Q: What does PBEsol on HSE06 geometries give for a defect pair of a Ti-for-Hf substitution and a S-for-O substitution (Ti_Hf–S_O) in monoclinic hafnium dioxide (charge +1, spin 1/2, on the O site with 3 Hf at a mean 2.08 Å, about C1 symmetry, nucleus: Ti with 6 O at 1.87 to 2.45 Å and 1 S at 2.32 Å, part of the defect, 2.32 Å from the atom with the most spin) (remark: not checked against measurements; this charge is never the stable one)?
A: The quadrupole coupling eQVzz/h of ⁴⁷Ti is -36.2 MHz.

Task: estimate the rev-vdW-DF2 result for the reaction Ru(CH2CHCHCH2)(PhEt)* → Ru(CH2CHCHCH)(PhEt)* + H* on Ru(0001) precovered with 5.0 O per nm² (1.59 nm² cell, PhEt: ethylbenzene).
Answer: C-H distance in the transition state (breaking bond) 1.59 Å, magnitude of the transition state's imaginary frequency (rigid slab) 828 cm-1, net Bader charge on the adsorbate in the transition state -0.27 e and zero-point correction to the forward barrier -0.11 eV

Q: What does optB88-vdW on rev-vdW-DF2 geometries give for an ordered monolayer of the carboxylic acid C7H6O2 (R-COOH → RCOO* + ½ H2, R = phenyl) on bare (111)-oriented iridium surface (molecular coverage 3.93 nm⁻², 2 per periodic cell) (remark: this kind of calculation missed its lab check; such changes were mostly too negative; noisy by about 0.05 eV)?
A: The change in work function on coating is -2.09 eV.

Q: What does rev-vdW-DF2 give for the band of the C-H stretch of CH bonded to two C and Zr (5 modes per cell) at the reacting site after the step O-SiMe3* + ZrCp(NMe2)3 → O-Zr(C5H5)(NMe2)2* + SiMe3(NMe2) (earlier: SiMe3(NMe2) binds at O-H and loses NMe2 as HNMe2) on SiO2(101) (α-cristobalite, 4.9 single silanols/nm²) (cell area 1.6 nm²) (remark: such values missed their lab check in r2SCAN+rVV10; the product may have lower forms)?
A: The harmonic wavenumber (intensity-weighted mean) is 3146 cm-1.

Task: estimate the result of a mean-field microkinetic model on r2SCAN+rVV10//rev-vdW-DF2 (worse than guessing on published processes) for thermal ALD of Ti5Si3 from sequential [Ti(N(CH3)2)4] and then SiH2Cl2 pulses on mixed Si/Ti-terminated Ti5Si3(0001) (doses: 10 Pa for 2 s then 100 Pa for 10 s, with 5 s purges) (remark: this model missed its lab check; the model has no sink for the precursor's carbon, so any that stays limits growth; some by-products' volatility is assumed; no growth of Ti5Si3; that may be false, as this functional puts deposition too far uphill).
Answer: net Si growth per cycle (200 °C) 0.00 atoms/nm² and net Ti growth per cycle (200 °C) 0.00 atoms/nm²

Task: estimate the rev-vdW-DF2 result for an ordered monolayer of the silanetriol C11H27NO3Si (O-H* + R-Si(OH)3 → O-Si(OH)2R* + H2O, R = 11-aminoundecyl) on hexagonal 4H-SiC(0001) with one OH per top-layer Si (molecular coverage 4.07 nm⁻², 1 per periodic cell) (remark: this kind of calculation missed its lab check; on the hexagonally stacked one of this polytype's two terraces; the silanes aren't cross-linked).
Answer: monolayer thickness (from the uncoated surface's top atom to the molecules', not counting H) 13.2 Å

Task: estimate the RPBE ΔSCF on r2SCAN+rVV10 geometries result for a C atom (bonded to 4 C; one of 2 alike) of intact adsorbed 2,2,6,6-tetramethyl-3,5-heptanedione (enol) on bare (110)-oriented molybdenum surface (θ = 0.65 nm⁻²) (remark: not checked against measurements).
Answer: core-level C 1s binding-energy shift (relative to C bonded to 4 C in gaseous Hthd, a mean over 2 such atoms, after adding the adsorbate-free surface's work function) -0.85 eV

Q: What does DD-r2SCAN give for a Cr-for-Ti substitution (Cr_Ti) in rutile titania (P42/mnm) (spin magnetic moments of 0 and 1 μB in charge states +2 and +1, respectively) (remark: a lower electronic state was found; depends on the cell's size; such barriers missed their lab check, and real ones can be far lower)?
A: The Marcus capture barrier (electron capture at charge +2) is 0.75 eV.

Q: What does HSE06 on r2SCAN geometries give for a Zn atom (bonded to 4 O; 3.12 Å from the defect) at interstitial H (charge -1; as a hydroxyl; nearest metals Zn at 2.3 Å, Zn at 2.3 Å, Zn at 2.5 Å, Zn at 2.5 Å and In at 2.6 Å) in amorphous In-Zn-O with In:Zn = 1:5 (remark: such values missed their lab check; a learned potential made the glass; it may ionize in a larger cell; metals trap two of the electrons, and in HSE06 such forms are almost never as stable as charge +1)?
A: The quadrupole coupling C_Q of ⁶⁷Zn is 36.7 MHz.

Task: estimate the rev-vdW-DF2//r2SCAN+rVV10 result for the etch step (*N)SiF3 + Cl2(g) → *NCl + SiClF3(g) (Cl2 breaking the last Si-N back bond; once the site has reacted with 2 HF; the site also has a dative bond) on β-Si3N4(0001) slab capped with 6.0 NH2/nm² and 6.0 NH/nm² (1.50 nm² surface cell) (remark: not checked against measurements; other bonds change too; the by-product is still bonded; the reference surface relaxed to a lower form).
Answer: reaction energy (from the separated reactants to the adsorbed products, before desorption) -0.53 eV and desorption energy of the gaseous product 0.56 eV

Task: estimate the r²SCAN result for a Ce-for-Al substitution (Ce_Al) in InAl7N8 (Cm) (chemically ordered alloy, 2a site, 4 N neighbors, mean bond length 1.91 Å).
Answer: Bader charge of the Ce atom (defect charge +1) 2.04 e and Bader charge of the Ce atom (defect charge 0) 1.79 e

Task: estimate the r2SCAN+rVV10 result for one Kr atom in amorphous Al2SiO5 (at one cell's lowest site, centred 2.42 Å from the nearest atom of the undisturbed glass, closest contact Kr to O 2.79 Å, at rest) (remark: a learned potential made the glass; bonds of the glass change).
Answer: Bader charge of Kr 0.01 e, largest displacement of an atom of the glass 0.39 Å and strain energy of the glass 0.31 eV

Q: What does GGA-PBEsol give for the tetragonal polymorph of HfO2 (P42/nmc) with 6.25% of its cation sites taken by Sr and 6.25% by W (cell and ions relaxed to zero stress, single Hf28Sr2W2O64 SQS cell) (remark: not checked against measurements; the tetragonal cell is distorted, and is tetragonal only on average)?
A: The shortest edge of the pseudocubic cell is 5.113 Å, the middle edge of the pseudocubic cell is 5.124 Å and the longest edge of the pseudocubic cell is 5.144 Å.

Q: What does r2SCAN+rVV10 give for a Mg atom (in C5H5Mg; bonded to 5 C, and to 2 Ge of the surface) of the adsorbed product of the step MgCp2 → Mg(C5H5)* + C5H5* on bare Ge(100), with buckled dimers (p(2×2)) (coverage 0.78 per nm²) (remark: the product may have lower forms)?
A: The shortest bond length Mg-C is 2.33 Å, the longest bond length Mg-C is 2.34 Å, the shortest bond length Mg-Ge (to the surface) is 2.73 Å, the longest bond length Mg-Ge (to the surface) is 2.75 Å and the height above the adsorbate-free surface's top heavy atom is 1.5 Å.

Task: estimate the ωB97M-V/SMD//B3LYP-D4 result for aqueous HF cleavage of the Si-O bond of Si(CH3)2-O in the ring cluster Si(CH3)2O(SiH2O)3 (model of a low-k organosilicate dielectric) (associative pathway, 3 additional explicit waters, etchant concentration 1 mol/L) (remark: this method missed its lab check).
Answer: electronic energy of the reactant complex relative to the separated reactants -29.7 kJ/mol, electronic energy of the first transition state relative to the separated reactants (Si-F forms and 2 H transfers) 30.3 kJ/mol, electronic energy of the intermediate relative to the separated reactants (adduct) 22.7 kJ/mol, electronic energy of the second transition state relative to the separated reactants (Si-O breaks and 2 H transfers) 27.8 kJ/mol and electronic energy of the product complex relative to the separated reactants -40.0 kJ/mol

Q: What does rev-vdW-DF2 give for the reaction SiH3SiH2* → SiH3* + SiH2* on Si-terminated Mo3Si(110) precovered with 5.9 O per nm² (1.35 nm² cell) (remark: not checked against measurements; the layer rearranges into a higher form than its reference, and a lower one may exist; an adsorbate has partly split)?
A: The reaction energy (each species adsorbed separately) is -0.27 eV.

Task: estimate the ωB97M-V/C-PCM//B3LYP-D4 result for the aqueous oxidation of the Ge-Si bond of GeH2(OH)-SiH3 (a cluster model of SiGe) by peracetic acid with HF (3 further explicit waters, etchant at 1 mol/L, its parts already together, multistep oxidation) (remark: this method missed its lab check; ωB97M-V's barriers for Ge and SiGe are far above those from measured etch rates).
Answer: Gibbs energy barrier at 25 °C (largest rise from the reactants or any minimum reached first) 97.5 kJ/mol and log10 of the Eyring rate per bond in s⁻¹ (25 °C, 1 mol/L of preassociated etchant) -4.3

Q: What does r2SCAN with a full core hole give for an O atom (neighbours Ga at 1.86 Å (which has 4 O), Zn at 2.02 Å (4 O), Zn at 2.04 Å (4 O), In at 2.20 Å (5 O)) in a-InGaZnO (In:Ga:Zn = 2:1:3) (undefected host, quenched structure no. 2, broadening width 1 eV, energies corrected to reproduce the experimental peak in ZnO) (remark: such values missed their lab check; a learned potential made the glass)?
A: The onset of the O K-edge absorption (where the cross-section reaches 0.25 Mb) is 532.64 eV, the centroid of the O K-edge absorption (over 528 to 548 eV) is 538.39 eV, the peak energy of the O K-edge absorption (1st of 3 peaks) is 534.9 eV, the peak energy of the O K-edge absorption (2nd of 3 peaks) is 537.7 eV and the peak energy of the O K-edge absorption (3rd of 3 peaks) is 546.2 eV.

Q: What does r2SCAN+rVV10 give for an isolated Ag atom adsorbed on 1L-MoS2 at +1.5% biaxial strain (remark: this method missed its lab check on metal adatoms)?
A: The adsorption energy from the free atom (negative if bound) is -0.889 eV.

Q: What does HSE give for a defect pair of a Zr-for-Al substitution and a C-for-Al substitution (Zr_Al–C_Al) in alpha-aluminium oxide (R-3c) (charge -1, spin 1/2, about C1 symmetry, nucleus: O with 3 Al at 1.76 to 1.84 Å, 2.49 Å from the atom with the most spin) (remark: this charge is never the stable one)?
A: The isotropic ¹⁷O hyperfine coupling a is -40.4 MHz, the axial ¹⁷O hyperfine coupling b (A∥ = a + 2b) is -7.22 MHz, the quadrupole coupling eQVzz/h of ¹⁷O is 2.61 MHz, the field-gradient asymmetry η is 0.69, the net spin on the atom (in its Voronoi cell) is 0.045 electrons and the net s spin on the atom (in its PAW sphere) is 0.005 electrons.

Q: What does ωB97M-V/SMD//B3LYP-D4 give for OH⁻ attack on Si(SiH3)3-H (a cluster representing silicon) with Si–H cleavage in water (no added explicit waters, c(etchant) = 1 mol dm⁻³, via an associative pathway) (remark: this method missed its lab check; the change with temperature is unreliable; with so few waters the barrier may be far off)?
A: The Gibbs energy barrier at 80 °C (largest rise from the reactants or any minimum reached first) is 46.6 kJ/mol and the log10 of the Eyring rate per bond in s⁻¹ (80 °C, 1 mol/L of etchant) is 6.0.

Q: What does RPBE//r2SCAN+rVV10 give for the reaction Ta(NMe2)5 → Ta(NMe2)4* + NMe2* (dissociative adsorption) on bare Cu(111) facet (0.88 nm² surface cell) (remark: r2SCAN+rVV10 missed its lab check on barriers; crowded by its periodic images)?
A: The activation barrier (from the adsorbed state) is 2.53 eV, the transition-state energy (relative to the separated reactants) is 3.31 eV, the reverse barrier is 1.04 eV and the overall barrier (largest rise from any state to a later one) is 3.31 eV.

Q: What does r2SCAN on HSE06 geometries give for a defect pair of a Zn-for-Al substitution and a Ti-for-Al substitution (Zn_Al–Ti_Al) in wurtzite aluminium nitride (charge +1, spin 1/2, about Cs symmetry, nucleus: Ti with 4 N at 1.89 to 1.93 Å, part of the defect, 4.95 Å from the atom with the most spin) (remark: transition-metal guests' couplings missed their lab check; in a test radical the isotropic part was over 25% off the all-electron value)?
A: The isotropic ⁴⁷Ti hyperfine coupling a is -2.61 MHz and the axial ⁴⁷Ti hyperfine coupling b (A∥ = a + 2b) is -0.21 MHz.

Q: What does RPBE//rev-vdW-DF2 give for the reaction Ni(EtCp)2* → Ni(EtCp)* + (EtCp)* on Al/Ni-terminated NiAl(110) precovered with 12.2 Al per nm² (surface cell area 1.64 nm²) (remark: DFT didn't follow the whole path; it binds differently on the clean surface; the clean surface's value is doubtful)?
A: The energy of the transition state less that on the clean surface, both relative to the gas is -0.45 eV.

Task: estimate the HSE06 ΔSCF on r2SCAN+rVV10 geometries result for an N atom (in C2H6N; bonded to 2 C, and to In of the surface) of the adsorbed product of the step SiMe3(NMe2) → SiMe3* + NMe2* on clean InAs(110) surface (θ = 0.64 nm⁻²) (remark: not checked against measurements; the product may have lower forms).
Answer: core-level N 1s binding-energy shift (relative to N bonded to 2 C and Si in gaseous SiMe3(NMe2)) -2.26 eV

Q: What does r²SCAN give for a defect pair of a Li interstitial and a Sn substitutional (Li_i–Sn_Si) in elemental silicon-I (charge +1, C2v symmetry, atom: the defect's Li, with 9 Si and 1 Sn as neighbours)?
A: The on-site force constant (stiffest axis, with all other atoms held) is 4.29 eV/Å², the on-site force constant (middle axis, with all other atoms held) is 3.89 eV/Å² and the on-site force constant (softest axis, with all other atoms held) is 3.68 eV/Å².

Q: What does r2SCAN+rVV10//rev-vdW-DF2 give for the SiH2Cl2* → SiH2Cl* + Cl* step on a NiSi(111) slab with Ni/Si termination and 1.9 Me-amd per nm² already adsorbed (1.54 nm² cell, Me-amd: N,N'-dimethylacetamidinate) (remark: the same calculation in rev-vdW-DF2 missed its lab check on clean surfaces' barriers; the search may have missed a lower arrangement of the layer; getting through the layer probably has a higher barrier; an earlier saddle may be higher; the top lies below the separated reactants or products)?
A: The energy of the transition state relative to the gas-phase reactant is -0.68 eV.

Task: estimate the transition-state theory on r2SCAN+rVV10 result for the etch step (*Si)SiF3 + *Ge-F → *Si-*Ge + SiF4(g), where the two that stay were already bonded before the step (SiF4 leaving, with a neighbour's F; once the site has reacted with 2 F2) on F/Si0.5Ge0.5(100)-(2×1) at a coverage of one F on each dimer atom (Si center with initial d(Si–F) = 1.56, 1.58, 1.60 Å and d(Si–Si) = 2.33 Å, breaking the 2.33 Å bond, cell area 1.22 nm²) (remark: this method missed its lab check on barriers; one random arrangement of the alloy).
Answer: log10 of the rate constant of crossing the barrier in s⁻¹ (25 °C) -3.8, log10 of the rate constant of crossing the barrier in s⁻¹ (250 °C) 3.3 and log10 of the rate constant of crossing the barrier in s⁻¹ (600 °C) 7.0

Task: estimate the HISS result for a defect pair of a H interstitial and an Y-for-Zr substitution (H_i–Y_Zr) in hafnium zirconate (Pc) (M_tot = 1 μ_B at q = -1, M_tot = 0 μ_B at q = -2, metastable state at q = -2) (remark: one charge is never the lowest (negative U)).
Answer: mass-weighted displacement ΔQ between the charge states (-1/-2) 6.39 amu^½ Å and largest displacement of an atom between the charge states (-1/-2) 0.74 Å

Q: What does rev-vdW-DF2 give for SiICH3* → SiCH3* + I* on Si-terminated HfSi(210) (b < c < a) (remark: not checked against measurements)?
A: The reaction energy (each species adsorbed separately) is 0.18 eV.

Q: What does r²SCAN give for Ag migration by the vacancy mechanism in PtAl2 (Fm-3m) (on Al's site, paired with a vacancy of Al)?
A: The Bader charge of Ag (at the transition state) is -0.21 e, the magnetic moment of Ag (at the transition state) is 0 μB, the relaxation volume (at the transition state) is 0.3 Å³, the shortest Ag-Pt distance (at the transition state) is 2.67 Å and the shortest Ag-Al distance (at the transition state) is 2.75 Å.

Q: What does rev-vdW-DF2//r2SCAN+rVV10 give for Ti(NMe2)4 adsorbed on bare bixbyite In2O3(111) (adsorbed without dissociation, 0.56/nm²) (remark: not checked against measurements)?
A: The adsorption energy (negative if bound) is -2.15 eV.